We ran DFT (r2SCAN) on trigonal CGeTiV (011̄1) in P3̄m1 and found that its specific surface energy is 2.09 J m-2.
We ran diffusion Monte Carlo on cohesion (with LDA's fixed nodes, against r2SCAN) on monoclinic Sr₂ScF₇ (strontium scandium fluoride) in P2₁/c and found that its DMC correction to the cohesive energy is -0.07 eV/atom.
When triclinic Cu₅Li₂O₁₄Si₄ in P1̄ is calculated with r2SCAN+U, the modulus of rigidity is 53 GPa and the Young's modulus is 131 GPa.
When hexagonal Th-Cu-Sn compound ThCu₂Sn in P6₃/mmc is calculated with DFT (r2SCAN), the computed E_g is 0.00 eV.
When triclinic Fe₂Li₂O₁₁Si₄ in P1̄ is calculated with r2SCAN+U, the computed smallest direct band-gap energy E_g,dir is 3.28 eV.
We ran hybrid DFT (HSE06) on rhombohedral GeMn₃O₆ in R3 and found that its computed E_g is 2.67 eV.
We ran DFT (r2SCAN) on orthorhombic GeSe₂Y₃ (103) in Immm and found that its work function φ is 2.96 eV.
We ran PBEsol+DMFT at 600 K with U = 4.5 eV and a fixed double counting, paramagnetic on cubic Ni-Pd compound NiPd₇ in Fm3̄m (u: 4.5, double counting: fixed, bands: pbesol, kelvin: 600) and found that its energy gap from paramagnetic DMFT is 0.0 eV, its DMFT mass enhancement is 1.43, its linear specific-heat coefficient γ (DMFT, per f.u.) is 63.0 mJ/(mol K²), its largest screened local moment along one axis from paramagnetic DMFT is 0.68 Bohr magnetons and its maximum DMFT instantaneous local moment √⟨m_z²⟩ is 1.12 Bohr magnetons.